- MgLaScO4 (P4/nmm, #129), 2/2 superlattice: MACE-MPA-0 (machine-learned potential) volume 13 Å³/atom
- InGaNAs (Pc, #7), 2/2 superlattice: DFT-LDA volume 19 Å³/atom
- Sn2SeS3 (C2, #5): DFT (PBEsol) volume 28 Å³/atom
- NiRuSi4 (P4/mmm), 1 + 1 superlattice: PET-OMat-S (machine-learned potential) volume 14 Å³/atom
- MoWN2 (P3m1, #156), 4/4 superlattice: DFT (PBEsol) volume 10 Å³/atom
- MoVS2Te2 (P3m1): PBE+D3(BJ) volume 20 Å³/atom
- Mn3Cu3Sn2 (P-3m1, #164), 2/2 superlattice: MACE-MPA-0 (machine-learned potential) volume 15 Å³/atom
- strontium digallide (I41/amd, #141): DFT (r2SCAN) volume 25 Å³/atom